With a mean-field microkinetic model on rev-vdW-DF2 (worse than guessing on published processes), we obtain for H2O-based thermal ALD of iridium from [Ir(η⁵-C5H5)(1,5-COD)] on Ir(100) (doses: 10 Pa for 2 s then 100 Pa for 10 s, with 5 s purges, cod: 1,5-cyclooctadiene) (remark: this model missed its lab check; the model has no sink for the precursor's carbon, so any that stays limits growth; no growth of Ir, with solid C favoured; that may be false, as this functional puts deposition too far uphill) a net Ir growth per cycle at 100 °C of 0.00 atoms/nm² and a net Ir growth per cycle at 200 °C of 0.00 atoms/nm².
With a mean-field microkinetic model on r2SCAN+rVV10//rev-vdW-DF2 (worse than guessing on published processes), we obtain for thermal ALD of IrAl on Al/Ir-terminated IrAl(110) from Ir(C2H4)2Cp, then AlCl3, then H2 (doses: 10 Pa for 2 s then 100 Pa for 10 s then 100 Pa for 10 s, with 5 s purges) (remark: this model missed its lab check; the model has no sink for the precursor's carbon, so any that stays limits growth; no growth of IrAl; that may be false, as this functional puts deposition too far uphill) a net Ir growth per cycle at 100 °C of 0.013 atoms/nm².